Q: What does HSE06 give for interstitial N in wurtzite AlN [P63mc] (net spin 1 μB at charge -2 and 0 μB at charge -3) (remark: one charge is never the lowest (negative U))?
A: The mass-weighted displacement ΔQ between the charge states (-2/-3) is 1.97 amu^½ Å and the largest displacement of an atom between the charge states (-2/-3) is 0.32 Å.

Q: What does r2SCAN give for a nearest-neighbor H_i–Si_N pair in beta-silicon nitride [P6_3/m] (3-fold Si-coordinated N site, mean distance 1.74 Å, total magnetic moment 1 μB for q = -1 and 0 μB for q = -2, metastable configuration for q = -1) (remark: one charge is never the lowest (negative U); the pair isn't bound at some charges)?
A: The mass-weighted displacement ΔQ between the charge states (-1/-2) is 2.17 amu^½ Å and the largest displacement of an atom between the charge states (-1/-2) is 0.41 Å.

Task: estimate the HISS result for the Mg_Hf defect in ferroelectric orthorhombic hafnium oxide (spin magnetic moments of 0 and 1 μB in charge states 0 and -1, respectively) (remark: one charge is never the lowest (negative U)).
Answer: mass-weighted displacement ΔQ between the charge states (0/-1) 5.88 amu^½ Å and largest displacement of an atom between the charge states (0/-1) 0.96 Å

Q: What does r2SCAN give for Sn on In's site next to a vacancy of O in bixbyite In2O3 [Ia-3] (on the In site with 6 O neighbours at a mean 2.19 Å, net spin 0 μB at charge +3 and 1 μB at charge +2) (remark: one charge is never the lowest (negative U); the pair isn't bound at some charges)?
A: The mass-weighted displacement ΔQ between the charge states (+3/+2) is 1.85 amu^½ Å and the largest displacement of an atom between the charge states (+3/+2) is 0.12 Å.

Q: What does r2SCAN give for interstitial Fe in wurtzite GaN [P63mc] (net spin 4 μB at charge +2 and 3 μB at charge +1)?
A: The mass-weighted displacement ΔQ between the charge states (+2/+1) is 3.66 amu^½ Å and the largest displacement of an atom between the charge states (+2/+1) is 0.38 Å.

Q: What does DD-r2SCAN give for the Au_Ti defect in rutile (titanium dioxide) (M_tot = 1 μ_B at q = -2, M_tot = 0 μ_B at q = -3, metastable state at q = -2) (remark: depends on the cell's size; a lower state was found)?
A: The mass-weighted displacement ΔQ between the charge states (-2/-3) is 1.92 amu^½ Å and the largest displacement of an atom between the charge states (-2/-3) is 0.19 Å.

Q: What does HSE06 give for a nearest-neighbor V_O–Hf_Ga pair in monoclinic gallium oxide (CN(Ga site) = 6 O at 2.00 Å on average, CN(O site) = 3 Ga at 1.87 Å on average, total moment 1 μ_B in the +2 charge state and 0 μ_B in the +1 charge state, using the metastable structure of the +2 charge state) (remark: one charge is never the lowest (negative U); the pair isn't bound at some charges)?
A: The mass-weighted displacement ΔQ between the charge states (+2/+1) is 3.86 amu^½ Å and the largest displacement of an atom between the charge states (+2/+1) is 0.27 Å.

Q: What does HISS give for Al on Ge's site next to Al on Ge's site in diamond-cubic Ge [Fd-3m] (net spin 1 μB at charge -1 and 0 μB at charge -2) (remark: the pair isn't bound at some charges)?
A: The mass-weighted displacement ΔQ between the charge states (-1/-2) is 1.94 amu^½ Å and the largest displacement of an atom between the charge states (-1/-2) is 0.10 Å.